Calculated properties

Q: What does PBEsol on r²SCAN geometries give for Ti-site Fe in Ti2AlN (No. 194)?
A: The magnetic moment of Fe is 1.93 μB.

Task: estimate the PBEsol on r²SCAN+rVV10 geometries result for a free-standing (001) slab of monoclinic (P21/c) ZrO2 with 6 cation layers (p(2×1), clean surfaces, 1 Ge on Zr sites per 54 Å², dopants in the top cation layer) (remark: not checked against measurements).
Answer: solution energy (taking up rutile GeO2 and giving off monoclinic ZrO2) -0.560 eV per Ge and change on doping in the vacuum-level step (face near the dopants minus far face) -0.20 eV

Q: What does HSE06 on r²SCAN geometries give for an O atom (bonded to 2 In and 2 Zn; 3.82 Å from the defect) at interstitial H (charge -1; as a hydroxyl; nearest metals Zn at 2.3 Å, In at 2.5 Å, In at 2.7 Å, In at 2.8 Å and In at 2.9 Å) in amorphous indium zinc oxide with an atomic In:Zn ratio of 2:1 (remark: such values missed their lab check; a learned potential made the glass; it may ionize in a larger cell; metals trap two of the electrons, and in HSE06 such forms are almost never as stable as charge +1)?
A: The quadrupole coupling C_Q of ¹⁷O is -2.73 MHz.

Q: What does transition-state theory on r²SCAN+rVV10 give for a single nickel adatom on gold (111) subjected to 1.5% in-plane biaxial compression (remark: not checked against measurements)?
A: The rate per path of hopping in the easiest direction (25 °C) is 1.9e+10 s⁻¹ and the rate per path of hopping in the easiest direction (100 °C) is 5.4e+10 s⁻¹.

Q: What does DD-r²SCAN give for Rh on Ti's site in tetragonal SrTiO3 (I4/mcm) (net spin 1 μB at charge 0 and 0 μB at charge -1) (remark: depends on the cell's size; may include a distortion of the host itself; from an extrapolated curve; such barriers missed their lab check, and real ones can be far lower)?
A: The classical capture barrier from the configuration-coordinate curves (hole capture at charge -1) is 0.14 eV.

Q: What does r2SCAN give for an O atom (bonded to 2 Ga and 2 Zn; 3.97 Å from the defect) at interstitial H (charge +1; as a hydroxyl; nearest metals Ga at 2.4 Å, Zn at 2.5 Å, Ga at 2.6 Å, Zn at 3.1 Å and Zn at 3.1 Å) in amorphous Ga-Zn oxide (Ga:Zn = 1:1) (remark: not checked against measurements; a learned potential made the glass; includes a lasting rearrangement of the glass; without the cell's charged background, about 0.2 eV higher per unit of positive charge; with the core hole its sign may differ)?
A: The initial-state O 1s binding-energy shift (relative to its element's mean in the defect-free film) is 0.83 eV and the initial-state O 1s binding-energy shift (relative to the same atom without the defect) is 0.12 eV.

Q: What does rev-vdW-DF2 give for the reaction Ru(dmbd)(CO)3* → Ru(CH3C(CH2)C(CH2)CH2)(CO)3* + H* on Ru(10-15) precovered with 5.9 NH per nm² (1.69 nm² cell, dmbd: 2,3-dimethylbutadiene) (remark: this method missed its lab check on clean surfaces' barriers; the barrier may be far too high, as the path may not begin at the reactant's lowest pose; the layer rearranges into a higher form than its reference, and a lower one may exist; the search may have missed a lower arrangement of the layer; the clean surface was searched harder than the layer; further bonds break past the saddle)?
A: The energy of the transition state less that on the clean surface, both relative to the gas is 1.76 eV.

Q: What does HSE06 give for interstitial N in HfZrO4 (Pc) (net spin 1 μB at charge 0 and 0 μB at charge -1) (remark: other motions may carry the capture; one vibration describes it poorly; such barriers missed their lab check, and real ones can be far lower)?
A: The Marcus capture barrier (electron capture at charge 0) is 0.22 eV.

Q: What does a mean-field microkinetic model on optB88-vdW//rev-vdW-DF2 (worse than guessing on published processes) give for thermal ALD of CuAl on Al/Cu-terminated η2-CuAl(001) (axes b < c < a) from Cu(dmap)2, then Al(C2H5)3 (doses: 10 Pa for 2 s then 100 Pa for 10 s, with 5 s purges, dmap: 1-dimethylamino-2-propoxide) (remark: this model missed its lab check; growth from the precursor alone may be false; the precursor already loosens a ligand as it lands; the model has no sink for the precursor's carbon, so any that stays limits growth; saturation is unsure, as dense layers rebuild the surface; unlimited, CVD-like growth from an endless supply of gas, off the film's composition, with solid C favoured; the amount may depend on the film's assumed reach; the co-reactant alone keeps depositing its own metal)?
A: The net Al growth per cycle (300 °C) is 2.4 atoms/nm² and the net Cu growth per cycle (300 °C) is 12 atoms/nm².

Task: estimate the HSE06 result for the In–Fe complex (In_Ga–Fe_Ga) in wurtzite gallium nitride (No. 186) (charge +1, spin 2, about Cs symmetry, nucleus: Ga with 4 N at 1.93 to 1.99 Å, 3.16 Å from the atom with the most spin, mean of 2 alike) (remark: the isotropic part lacks core polarization).
Answer: principal ⁶⁹Ga hyperfine value (smallest in size) 13.8 MHz, principal ⁶⁹Ga hyperfine value (middle in size) 14.6 MHz and principal ⁶⁹Ga hyperfine value (largest in size) 16.7 MHz

Task: estimate the rev-vdW-DF2 result for MoSSe (S-Mo-Se upward) sliding atop MoSSe (Se-Mo-S upward) from AbA BcB to AbA CaC stacking (ε_biaxial = -2%, registry given bottom first, anions in caps) (remark: not checked against measurements).
Answer: lattice constant (fixed at the lone layer's with this strain) 3.163 Å, change in the electrostatic potential step (vacuum above minus below) 140.7 mV, switchable 2D polarization (half the magnitude of the change in the vertical dipole per area) 0.623 pC/m, 2D elastic constant C11 of one layer 146.8 N/m and 2D elastic constant C12 of one layer 31.5 N/m

Task: estimate the r²SCAN on HSE06 geometries result for the F–F complex (F_O–F_O) in theta-aluminum oxide (charge +1, spin 1/2, on the O site with 3 Al at a mean 1.83 Å and the O site with 3 Al at a mean 1.79 Å, about C1 symmetry, nucleus: F with 3 Al at 1.84 to 1.98 Å, part of the defect, 1.9 Å from the atom with the most spin) (remark: this charge is never the stable one; in a test radical the isotropic part was over 25% off the all-electron value).
Answer: isotropic ¹⁹F hyperfine coupling a 1615 MHz and axial ¹⁹F hyperfine coupling b (A∥ = a + 2b) 121 MHz

Task: estimate the DD-PBE0 on HSE06 geometries result for the vacancy–S complex (V_Hf–S_O) in monoclinic hafnia (No. 14) (charge -1, spin 1/2, on the O site with 3 Hf at a mean 2.08 Å, about C1 symmetry, nucleus: Hf with 6 O at 1.96 to 2.24 Å and 1 S at 2.77 Å, 2.77 Å from the atom with the most spin) (remark: this charge is never the stable one; the isotropic part lacks core polarization).
Answer: isotropic ¹⁷⁷Hf hyperfine coupling a 4.33 MHz and axial ¹⁷⁷Hf hyperfine coupling b (A∥ = a + 2b) 0.56 MHz

Task: estimate the HSE06 on r²SCAN geometries result for a Ga atom (bonded to 4 O; 2.90 Å from the defect) at an O vacancy holding two H (charge 0; as two H on metals; the missing O was bonded to 1 In and 2 Ga; nearest metals Ga at 1.6 Å, Ga at 2.1 Å, In at 2.4 Å, Ga at 3.2 Å and Ga at 3.6 Å) in amorphous indium gallium oxide with an atomic In:Ga ratio of 1:5 (remark: such values missed their lab check; a learned potential made the glass).
Answer: quadrupole coupling C_Q of ⁷¹Ga 23.4 MHz

Task: estimate the r2SCAN result for interstitial oxygen in amorphous indium gallium zinc oxide (In:Ga:Zn = 4:1:1) (remark: a learned potential made the glass; not checked against measurements; it may sooner change its charge at most sites; a lower hop is often missed).
Answer: standard deviation over sites of the lowest single-hop barrier (charge -2, the spare oxide ion moves on) 0.32 eV and standard deviation over sites of the lowest single-hop barrier (charge 0, the O-O bond passes to another pair of O) 0.16 eV

Q: What does r2SCAN give for an O atom (bonded to 3 In at 2.10 to 2.14 Å) in amorphous indium gallium oxide with an atomic In:Ga ratio of 1:1 (pristine structure from quench run 7) (remark: such values missed their lab check; a learned potential made the glass)?
A: The quadrupole coupling C_Q of ¹⁷O is 5.26 MHz and the field-gradient asymmetry η is 0.09.

Task: estimate the result of a mean-field microkinetic model on rev-vdW-DF2 (worse than guessing on published processes) for thermal ALD of Ni on Ni(111) from NiCp2, then NH3 (doses: 10 Pa for 2 s then 100 Pa for 10 s, with 5 s purges) (remark: this model missed its lab check; the model has no sink for the precursor's carbon, so any that stays limits growth; saturation is unsure, as dense layers rebuild the surface; no growth of Ni, with solid C favoured; that may be false, as this functional puts deposition too far uphill).
Answer: net Ni growth per cycle (100 °C) 0.00 atoms/nm², net Ni growth per cycle (200 °C) 0.00 atoms/nm² and net Ni growth per cycle (300 °C) 0.00 atoms/nm²

Task: estimate the PBE0-D3(BJ) on r²SCAN+rVV10 geometries result for the reaction Al-O + HCl → Al-Cl + H-O of one molecule with one Al-O bond in Al3O3N (amorphous) (site-averaged over 3 representative bonds) (remark: the same calculation in r2SCAN+rVV10 missed its lab check on reaction energies; a learned potential made the glass; the search is unsure in glasses with a metal; many such bonds gave no path; at some sites the attacked bond doesn't fully break).
Answer: reaction energy (from the free gas and the empty glass, negative if favourable) 2.19 eV

Q: What does r²SCAN+rVV10 give for the band of the W-O stretch of O bonded to Hf and W (one mode per cell) at the reacting site after the step HfCl4 → HfCl3* + Cl* on m-WO3(001) surface without adsorbates (A_cell = 1.1 nm²) (remark: such values missed their lab check in r2SCAN+rVV10; the product may have lower forms)?
A: The harmonic wavenumber is 806 cm-1.

Task: estimate the DD-r²SCAN result for the C–Mg complex (C_i–Mg_C) in diamond (carbon) (energetically preferred configuration in each charge state).
Answer: transition level above valence band (-1/-2) 4.68 eV, pressure coefficient of the transition level's height above the valence band (-1/-2) 2 meV/GPa and pressure coefficient of the transition level's depth below the conduction band (-1/-2) 3 meV/GPa

Task: estimate the rev-vdW-DF2 result for an ordered monolayer of the phosphonic acid C4H11O3P (R-PO(OH)2 → RPO3H* + H*, R = butyl, H* on a surface anion) on bare (10-10) surface of AlN (remark: this kind of calculation missed its lab check; at one density or more, protons moved, so the layer isn't quite the equation's product; at one density or more, the molecules pull a cation off the surface, and may etch it).
Answer: packing density with the lowest energy per molecule (out of 2.59, 3.24 and 4.32) 3.24 molecules/nm²

Q: What does ωB97M-V//ωB97X-D3(BJ) give for gaseous Fe(NO)2 (name: dinitrosyliron) (remark: spin-contaminated)?
A: The N 2p share of the orbital emptied by vertical ionization is 58 %, the O 2p share of the orbital emptied by vertical ionization is 38 % and the root-mean-square radius of the orbital emptied by vertical ionization is 2.4 Å.

Task: estimate the harmonic transition-state theory on rev-vdW-DF2 result for the surface step Ni(CO)4(ads) → Ni(CO)3(ads) + CO(ads) on Al/Ni-terminated NiAl(110) with a preadsorbed C2H5 coverage of 4.3 nm⁻² (lateral cell area: 0.94 nm²) (remark: this method missed its lab check on clean surfaces' barriers; the layer rearranges into a higher form than its reference, and a lower one may exist; may be too fast, as any rise to the separated fragments isn't counted).
Answer: log10 of the forward rate constant in s⁻¹ (200 °C) 10.9, log10 of the forward rate constant in s⁻¹ (300 °C) 11.2 and log10 of the forward rate constant in s⁻¹ (400 °C) 11.4

Q: What does rev-vdW-DF2 give for IrCl(CO)3 adsorbed on Si-terminated IrSi(011) (axes b < a < c) precovered with 19.1 Ir per nm² (lateral cell area: 1.57 nm²) (remark: this method missed its lab check on clean surfaces; an adsorbed state may be short-lived; it may split as it lands)?
A: The adsorption energy (negative if bound) is -3.57 eV.

Task: estimate the rev-vdW-DF2 result for an ordered monolayer of the aminosilane C10H16F9NSi (O-H* + R-SiMe2(NMe2) → O-SiMe2R* + HNMe2, R = 1H,1H,2H,2H-perfluorohexyl) on 4H-polytype SiC(0001) with every topmost Si atom bearing one OH (remark: this kind of calculation missed its lab check; on the hexagonally stacked one of this polytype's two terraces).
Answer: packing density with the lowest energy per molecule (out of 2.04, 2.44 and 3.05) 2.04 molecules/nm²

Task: estimate the r²SCAN-D4//ωB97X-D3(BJ) result for the product complex of the gas-phase abstraction Pt(CH3)3Cp + F → Pt(CH2)(CH3)2Cp + HF (spin doublet) (remark: not checked against measurements).
Answer: enthalpy at 298 K relative to the separated reactants -197.1 kJ/mol

Task: estimate the r2SCAN result for an O atom (bonded to 3 In, 1 Ga and 1 Zn at 1.90 to 2.60 Å) in amorphous In-Ga-Zn-O (In:Ga:Zn = 2:1:1) (pristine structure from quench run 8) (remark: such values missed their lab check; a learned potential made the glass; the sign means little, as η is near 1).
Answer: quadrupole coupling C_Q of ¹⁷O 1.57 MHz and field-gradient asymmetry η 0.95

Q: What does TASK give for F on N's site with added H near the interface of Al2O3 on GaN(0001) (4.7 Å from the Al2O3/Ga-face GaN(0001) interface (interface 1), on the GaN side) (remark: one site in one model; shallow levels aren't counted; its depth differs with its charge)?
A: The stable charge with the Fermi level at the VBM of GaN is 3 e and the stable charge with the Fermi level at the CBM of GaN is 1 e.

Task: estimate the LC-ωPBE-D3(BJ)/SMD//B3LYP-D4 result for the conversion of H3PO4 and Zr(OH)3(OSiF3) to SiF3(OP(O)(OH)2) and Zr(OH)4 in aqueous medium (1 molar in pure water, molecules treated as undissociated, explicit solvent omitted) (remark: checked against only a few measurements).
Answer: Gibbs energy of reaction at 25 °C 51.2 kJ/mol

Q: What does r2SCAN give for Zr on W's site in amorphous WSi2 (mean over sites) (remark: not checked against measurements; a learned potential made the glass)?
A: The substitution energy (against bulk Zr and bulk W) is -0.43 eV.

Q: What does harmonic transition-state theory on optB88-vdW//rev-vdW-DF2 give for SiCl4* → SiCl3* + Cl* over Si-terminated tetragonal MoSi2(112) in the presence of 4.0 N(CH3)2 per nm² (lateral cell area: 1.24 nm²) (remark: the same calculation in rev-vdW-DF2 missed its lab check on clean surfaces' barriers; the barrier may be too low, as DFT didn't follow the whole path; may be too fast, as any rise to the separated fragments isn't counted)?
A: The log10 of the forward rate constant in s⁻¹ (200 °C) is 4.6, the log10 of the forward rate constant in s⁻¹ (300 °C) is 6.1, the log10 of the forward rate constant in s⁻¹ (400 °C) is 7.2 and the log10 of the reaction probability per collision from the gas (300 °C, if the layer doesn't block it) is -5.4.

Q: What does r²SCAN+rVV10//rev-vdW-DF2 give for SiH3SiH2SiH2 on Si-terminated tetragonal WSi2(112) with 14.5 preadsorbed Si atoms/nm² (lateral cell area: 1.24 nm²) (remark: the same calculation in rev-vdW-DF2 missed its lab check on clean surfaces; an adsorbed state may be short-lived; the search may have missed a lower arrangement of the layer)?
A: The formation energy (against SiH4(g) and H2(g)) is -1.20 eV and the change in adsorption energy from the clean surface (positive if weaker) is -0.10 eV.